Formula & Method & Result \\
\hline
GaAs with 2.2×10¹³ cm⁻³ Ge at +0.6% strain & effective-mass theory with HSE06 parameters and dopant level & E_bind 25.9 meV; rms radius r_rms 3.67 nm \\
GaP:Mg (N_Mg = 3×10¹⁵ cm⁻³, ε = +0.6%) & VASP (r2SCAN) & E_bind 44.4 meV; rms radius r_rms 2.50 nm; dopant freeze-out temperature 93.3 K \\
Si with 1.5×10¹³ cm⁻³ Al at +0.42% strain & VASP (r2SCAN) & E_bind 39.7 meV; rms radius r_rms 2.69 nm; dopant freeze-out temperature 48.5 K \\